DFT results

compound & symmetry & method & formation enthalpy [eV atom⁻¹] \\
\hline
orthorhombic Sc$_4$As$_3$Te & Cmmm & PBEsol & -1.39 \\